Simulation summary

| crystal | symmetry | case | method | result |
|---|---|---|---|---|
| BiSbTe<sub>3</sub> | - | 2D sheet | GGA-PBEsol | E<sub>vac</sub> − E<sub>CBM</sub> 4.37 eV |
| NbC | #187 | using the NbN cell parameters | r²SCAN | DOS within ~0.2 eV of E<sub>F</sub> 0.691 states/eV per atom |
| SnSi<sub>3</sub> | #115 | - | GW (G0W0 from PBE) | calculated E<sub>g</sub> (direct) 0.876 eV |
| zinc-blende SiGe | F-43m | - | SevenNet-0 (machine-learned potential) | energy difference ΔE with respect to the R-3m phase 1.64 meV per atom |